Simulation summary

1. ThCr2Si2-type As2Rh2Sr, uniaxially strained by +1.2% along [001]: MS2 volume 19.7 Å3/atom
2. InBF4 (space group I-42m): LDA calculated Eg^dir 4.550 eV
3. AuF6Nb (space group Fm-3m): SCAN+rVV10 (remark: doubtful) hole effective mass mh* harmonically averaged over directions 1.805 mₑ
4. Al5AsSb4 (space group I-4), external pressure of 1 GPa: evGW0@PBEsol calculated band gap Eg 1.66 eV
5. GaHfIr2 (space group I4/mmm), -2.4% biaxial strain parallel to (001): PBEsol (remark: without LO-TO splitting) highest Γ-point phonon frequency 213 cm^-1
6. Zn3Sb6Se2S (space group Cm): r²SCAN+D3(BJ) volume 28.2 Å3/atom
7. B5As2Sb3 (space group Imm2): PBEsol (remark: without LO-TO splitting) highest Γ-point phonon frequency 663 cm^-1
8. Ba2MgS2Cl2 (space group I4/mmm): WC hole effective mass mh* harmonically averaged over directions 0.788 mₑ
9. K4O6SSe (space group P3m1): LDA (remark: doubtful: it includes the strain energy of another functional's geometry) E_f -1.88 eV/atom
10. AlCuIrPt (space group Pmmm): optB88-vdW E_f -0.52 eV/atom
11. fcc Pd: HSE06 near-Fermi-level density of states (DOS, window half-width ≈ 0.4 eV) 1.406 states/eV per atom
12. TaNbPd2 (space group P4/mmm): PBEsol bulk resistivity × MFP, basal plane 7.233 10⁻¹⁶ Ω m², ρ0 × λ (∥ c) 7.216 10⁻¹⁶ Ω m², νH 0.333
13. O5SeSrZn (space group C2/c): r2SCAN calculated Eg^dir 1.547 eV
14. CaLaO6Ti2 (space group R32): MS-PBEl calculated band gap Eg 0.00 eV
15. In7P2As3Sb2 (space group R3m), -2.25% uniaxial strain along [1-100], other dimensions held: r2SCAN softest optical mode frequency at q = 0 (negative if unstable) 22.82 cm^-1
16. As2AuBaNb (space group I-4m2), in the BaNbNiAs2 lattice: PBEsol ρ0 × λ (∥ c) 27.87 10⁻¹⁶ Ω m²
17. BiO4Sc (space group C2/c): PBEsol softest optical mode frequency at q = 0 (negative if unstable) 78.23 cm^-1
18. CuAl2-type Ta2Ni (space group I4/mcm), +3% biaxial strain in the (001) plane: r2SCAN (remark: without LO-TO splitting) highest Γ-point phonon frequency 360 cm^-1
19. Al4S4SeTe (space group Cm): r²SCAN+D3(BJ) average distance from Se to its 3 nearest neighbors 2.491 Å, average distance from Te to its 3 nearest neighbors 2.672 Å
20. BeSeTe3Zn3 (space group Cm): PET-OMAD-S (machine-learned potential) softest optical mode frequency at q = 0 (negative if unstable) 42.19 cm^-1
21. CdPb6STe6 (space group R3m), -0.75% biaxial strain parallel to (0001): HSE06 out-of-plane strain ε⊥ for the (0001) orientation 0.770 %
22. CrIr3 (space group Pm-3m), -1.5% biaxial strain parallel to (110): r2SCAN softest optical mode frequency at q = 0 (negative if unstable) 126.9 cm^-1
23. Ba2Au4ZnGaIn2 (space group C222): AM05 calculated band gap Eg 0.00 eV
24. AuInSn2 (space group I4/mmm), in the AuAg2In lattice: r²SCAN+D3(BJ)-ATM calculated band gap Eg 0.00 eV